DFT results

| formula | symmetry | case | theory | remark | result |
|---|---|---|---|---|---|
| Al2O3 on In3GaZn2O8 (both amorphous) | - | O atom (bonded to 3 Al at 1.73 to 2.04 Å; 5.0 Å from the defect's centre; 4.3 Å into the amorphous Al2O3 from the interface) at an O vacancy (charge 0; 0.4 Å into the amorphous Al2O3 from the interface) in a stack | PBEsol ΔSCF on HSE06 geometries | atoms' shifts narrowly missed their lab check; one small model of the interface | O 1s core-level shift (CLS) referenced to the same atom in the defect-free cell 0.11 eV; O 1s ΔBE, initial-state part (with defect minus without, same atom) 0.08 eV; O 1s chemical shift due to final-state effects, relative to the same atom in the defect-free system 0.03 eV |
| Ga-Zn-O in the amorphous phase (Ga:Zn at. ratio 1:2) | - | O atom (neighbours Ga at 1.83 Å (which has 4 O), Zn at 1.95 Å (4 O), Zn at 1.96 Å (4 O), Zn at 2.38 Å (4 O); 2.55 Å from the defect) at interstitial H (charge -1; as H on metal; nearest metals Zn at 1.7 Å, Zn at 1.8 Å, Zn at 1.9 Å, Zn at 2.6 Å and Zn at 3.3 Å) | r²SCAN ΔSCF | not checked against measurements; a learned potential made the glass; usually not the lowest form at this charge; without the cell's charged background, about 0.2 eV higher per unit of positive charge | O 1s core-level shift (CLS) from the mean O binding energy in the pristine film 0.24 eV |
| amorphous oxide with a metal composition of In:Ga:Zn = 2:3:1 | - | O atom (neighbours Ga at 1.81 Å (which has 3 O), Zn at 1.95 Å (4 O), In at 2.14 Å (5 O); 1.96 Å from the defect) at an O vacancy holding one H (charge +1; as H on metal; the missing O was bonded to 1 In, 2 Ga and 1 Zn; nearest metals Ga at 1.8 Å, Zn at 2.2 Å, In at 2.4 Å, Ga at 3.1 Å and Zn at 3.5 Å) | LAK ΔSCF on r²SCAN geometries | not checked against measurements; a learned potential made the glass; includes a lasting rearrangement of the glass; without the cell's charged background, about 0.2 eV higher per unit of positive charge | O 1s core-level shift (CLS) from the mean O binding energy in the pristine film -0.21 eV |
| O-precovered Ru(0001) (0.25 ML, hcp sites, 2×2) | - | O atom (bonded to C and Si, and to Ru of the surface; one of 2 alike) of intact adsorbed (3-aminopropyl)triethoxysilane, coverage 0.57 per nm² | r²SCAN ΔSCF on r²SCAN+rVV10 geometries | not checked against measurements | core-level O 1s binding-energy shift (relative to O bonded to C and Si in gaseous APTES, after adding the adsorbate-free surface's work function) 0.23 eV; initial-state part of the O 1s shift (relative to O bonded to C and Si in gaseous APTES, after adding the adsorbate-free surface's work function) 2.38 eV; final-state (screening) part of the O 1s shift (relative to O bonded to C and Si in gaseous APTES, after adding the adsorbate-free surface's work function) -2.15 eV |
| interface model of monoclinic HfO2(001) on a-SiO2 | - | O atom (bonded to 2 Hf at 1.92 to 1.97 Å with an angle of 109°; 3.2 Å from the defect's centre; 0.3 Å into the monoclinic HfO2 from the interface) at an O vacancy (charge -2; 3.5 Å into the monoclinic HfO2 from the interface) in a stack | r²SCAN ΔSCF on HSE06 geometries | atoms' shifts narrowly missed their lab check; one small model of the interface | O 1s core-level shift (CLS) referenced to the same atom in the defect-free cell -1.32 eV |
| amorphous Ga-Zn oxide (Ga:Zn = 2:1) | - | O atom (neighbours Ga at 1.81 Å (which has 4 O), Ga at 1.91 Å (5 O), Zn at 1.99 Å (4 O)), defect-free, quenched sample 4 | r²SCAN ΔSCF | not checked against measurements; a learned potential made the glass | O 1s core-level shift (CLS) from the mean O binding energy in the pristine film -0.20 eV |
| amorphous Al2O3 on amorphous InGaZn4O7 | - | O atom (bonded to 3 Zn at 2.00 to 2.07 Å and 1 In at 2.17 Å; 6.0 Å from the defect's centre; 6.9 Å into the amorphous InGaZn4O7 from the interface) at N on O's site with added H (charge +3; spin moment 1 μB; 5.8 Å into the amorphous InGaZn4O7 from the interface) in a stack | HSE06 ΔSCF | atoms' shifts narrowly missed their lab check; one small model of the interface; the mean of any spin-split line; includes a wider rearrangement of the stack; atoms move off their sites | O 1s core-level shift (CLS) referenced to the same atom in the defect-free cell 0.66 eV |
| monoclinic ZrO2 | - | hydrogen–hafnium defect pair (H_{i}–Hf_{Zr}), charge +1, atom: O with 1 H at 0.98 Å, 1 Hf at 2.18 Å, 2 Zr at 2.22 to 2.31 Å and 1 O at 2.60 Å, 1.0 Å from the defect | PBEsol ΔSCF on r²SCAN geometries | such values missed their lab check | ΔEB(O 1s) relative to the same site in the perfect lattice 2.26 eV; O 1s core-level binding energy shift relative to the average over O sites in the perfect crystal 2.04 eV |
| Al2O3-covered, cation-terminated In0.5Ga0.5As(001) | - | O atom (bonded to 3 Al at 1.76 to 1.84 Å; 3.4 Å from the defect's centre; 2.3 Å into the amorphous Al2O3 from the interface) at a Ga dangling bond (backed by two As and one O) with added F (charge 0; 0.1 Å into the In0.5Ga0.5As from the interface) in a stack | HSE06 ΔSCF | atoms' shifts narrowly missed their lab check; one small model of the interface; the alloy is an ordered stand-in | O 1s core-level shift (CLS) referenced to the same atom in the defect-free cell -0.06 eV |
| La2O3(0001) (hexagonal phase, clean surface) | - | surface O atom (bonded to 4 La; 0.7 Å below the adsorbate-free surface's top heavy atom) beside intact adsorbed acetylacetone (enol), coverage 0.83 per nm² | HSE06 ΔSCF on r²SCAN+rVV10 geometries | its lab check passed, but had no case like this; the substrate's O line converged slowly; at best metastable, as a reacted form is lower; a little less sure, as it converged slowly | O 1s core-level shift with respect to the substrate line -0.10 eV |
| amorphous oxide with a metal composition of In:Ga:Zn = 3:2:1 | - | O atom (neighbours Zn at 2.09 Å (which has 4 O), In at 2.10 Å (7 O), In at 2.13 Å (5 O), In at 2.14 Å (6 O); 3.76 Å from the defect) at interstitial H (charge -1; as H on metal; nearest metals Zn at 1.7 Å, Zn at 1.8 Å, Ga at 3.1 Å, Zn at 3.1 Å and Ga at 3.2 Å) | HSE06 ΔSCF on r²SCAN geometries | not checked against measurements; a learned potential made the glass; usually not the lowest form at this charge; without the cell's charged background, about 0.2 eV higher per unit of positive charge | O 1s core-level shift (CLS) from the mean O binding energy in the pristine film -0.80 eV |
| SiO2 on InGaZnO4 (both amorphous) | - | O atom (bonded to 1 H at 1.01 Å, 1 Zn at 2.09 Å and 2 In at 2.14 to 2.21 Å; bonded to the added H; 2.3 Å into the amorphous InGaZnO4 from the interface) at a Ga vacancy with added 2 H (charge -1; 2.4 Å into the amorphous InGaZnO4 from the interface) in a stack | PBEsol ΔSCF on HSE06 geometries | atoms' shifts narrowly missed their lab check; one small model of the interface; includes a wider rearrangement of the stack; atoms move off their sites | O 1s core-level shift (CLS) referenced to the same atom in the defect-free cell 0.93 eV; O 1s ΔBE, initial-state part (with defect minus without, same atom) 0.40 eV; O 1s chemical shift due to final-state effects, relative to the same atom in the defect-free system 0.53 eV |
| HfO2 on InGaZnO4 (both amorphous) | - | O atom (bonded to 1 H at 1.00 Å and 3 Hf at 2.15 to 2.29 Å; bonded to the added H; 3.5 Å into the amorphous HfO2 from the interface) at an O vacancy with added H (charge +3; 2.7 Å into the amorphous HfO2 from the interface) in a stack | PBEsol ΔSCF on HSE06 geometries | atoms' shifts narrowly missed their lab check; one small model of the interface; includes a wider rearrangement of the stack; atoms move off their sites; the passivant doesn't stay bonded at the defect | O 1s CLS vs. mean BE inside defect-free a-HfO2 1.53 eV; initial-state component of the O 1s binding-energy shift, referenced to the average peak position inside the pristine a-HfO2 0.94 eV; O 1s binding energy shift arising from final-state effects, relative to the average line inside the amorphous HfO2 in the absence of the defect 0.59 eV |
| alpha-Al2O3 | R-3c | hydrogen–calcium defect pair (H_{i}–Ca_{Al}), charge 0, atom: O with 1 H at 0.98 Å, 3 Al at 1.91 to 2.14 Å and 1 Ca at 2.37 Å, 1.0 Å from the defect | PBEsol ΔSCF on r²SCAN geometries | such values missed their lab check | change in oxygen 1s binding energy from its perfect-crystal value 1.79 eV |
| InGaZnO4 in the amorphous phase | - | O atom (neighbours In at 2.08 Å (which has 5 O), In at 2.12 Å (4 O), In at 2.38 Å (4 O); H at 2.25 Å; 2.16 Å from the defect) at an O vacancy with one H 3.5 Å away (charge -1; as H on metal; the missing O was bonded to 3 In and 1 Ga; the metals nearest to the vacant site are In at 1.6 Å, In at 1.8 Å, In at 2.2 Å, Zn at 3.5 Å and Ga at 3.6 Å) | LAK ΔSCF on r²SCAN geometries | not checked against measurements; a learned potential made the glass; metals trap two of the electrons, and in HSE06 such forms are almost never as stable as charge +1; without the cell's charged background, about 0.2 eV higher per unit of positive charge | O 1s core-level shift (CLS) from the mean O binding energy in the pristine film -1.27 eV |
| metal-insulator-metal stack (amorphous SiO2, Ru(0001) electrodes, O excess of 1.1 atoms/nm²) | - | O atom (bonded to 1 Si at 1.66 Å, 1 Al at 1.88 Å and 1 Ru at 2.20 Å; bonded to the added Al; 1.6 Å into the amorphous SiO2 from the electrode's outer plane) at Al on Ru's site (in the electrode's outer plane) in a stack | PBEsol ΔSCF on r²SCAN geometries | atoms' shifts narrowly missed their lab check; one small model of the interface; the shift's zero is unsure by a few tenths of an eV | O 1s core-level shift (CLS) referenced to the average binding energy 3 to 5.5 Å from the metal in amorphous SiO2 with the defect absent -1.28 eV; O 1s binding energy shift due to initial-state effects, taking as reference the mean line 3 to 5.5 Å from the metal in the defect-free amorphous SiO2 layer 0.29 eV; core-hole screening contribution to the O 1s binding energy shift, referenced to the average over sites 3–5.5 Å from the metal in defect-free a-SiO2 -1.57 eV |